Cs1 Li1 Mg1 Te2 in C2/m, #12 | r2SCAN | lowest optical phonon at the zone centre (negative if imaginary): 35.23 cm⁻¹
C5 Cr1 Si2 W2 in P3m1, #156 | PBEsol | lowest optical phonon at the zone centre (negative if imaginary): 50.50 cm⁻¹
Nb4TaMo in P-3m1 | PBEsol | lowest optical phonon at the zone centre (negative if imaginary): 126.2 cm⁻¹ | resistivity from phonons at 300 K (in the basal plane): 16.71 μΩ cm | resistivity from phonons at 300 K (along c): 16.25 μΩ cm | electron-phonon coupling constant λ: 0.895 | electrons' mean free path at 300 K: 3.817 nm
Cs3TaS2Se2 in Fmm2, +2% biaxial strain in the (001) plane | PBEsol | lowest optical phonon at the zone centre (negative if imaginary): 32.26 cm⁻¹
Nb1 S1 in Pm-3m, #221 | optB88-vdW | lowest optical phonon at the zone centre (negative if imaginary): -85.02 cm⁻¹
Ca3 I2 Mg1 N1 P1 in Pm, #6 | PET-MAD-S 1.6+D3(BJ) (machine-learned potential) | lowest optical phonon at the zone centre (negative if imaginary): 57.09 cm⁻¹
Al5 C3 N1 in P63mc, #186, +1% uniaxial strain along [11-20] | r2SCAN | lowest optical phonon at the zone centre (negative if imaginary): 84.63 cm⁻¹ | mean electronic relative permittivity: 6.499 | long-wavelength refractive index (mean over directions): 2.549
rhombohedral Sb in R-3m, #166, +1% biaxial strain in the (11-20) plane | HSE12 | lowest optical phonon at the zone centre (negative if imaginary): 135.2 cm⁻¹
Pd1 Ta8 in I4/mmm, #139, at 3 GPa | r2SCAN | lowest optical phonon at the zone centre (negative if imaginary): 92.31 cm⁻¹
Lu4 N2 O3 in C2/m, #12 | PET-OMat-S+D3(BJ) (machine-learned potential) | lowest optical phonon at the zone centre (negative if imaginary): 75.74 cm⁻¹ | mean lattice thermal conductivity at 300 K: 7.647 W/(m K) | mean lattice thermal conductivity at 300 K with a single isotope of each element: 7.650 W/(m K)
C1 Mn3 Pd1 in Pm-3m, #221 | PBEsol (remark: not the ground state) | lowest optical phonon at the zone centre (negative if imaginary): 159.2 cm⁻¹
As1 Au1 Ba2 in Fm-3m, #225 | LDA | lowest optical phonon at the zone centre (negative if imaginary): 58.67 cm⁻¹
ordered BeSe0.5Te0.5 in I-42d, #122, +0.75% biaxial strain in the (100) plane | r2SCAN | lowest optical phonon at the zone centre (negative if imaginary): 116.5 cm⁻¹ | mean electronic relative permittivity: 6.306 | long-wavelength refractive index (mean over directions): 2.511
Al2NP in P3m1, +1.6% biaxial strain in the (11-20) plane | GAM | lowest optical phonon at the zone centre (negative if imaginary): 162.4 cm⁻¹
Mg3HgTe4 in P-43m, -1.5% uniaxial strain along [001] | r2SCAN | lowest optical phonon at the zone centre (negative if imaginary): 32.84 cm⁻¹
Al1 As1 In2 P2 in P3m1, #156 | PBEsol | lowest optical phonon at the zone centre (negative if imaginary): 48.63 cm⁻¹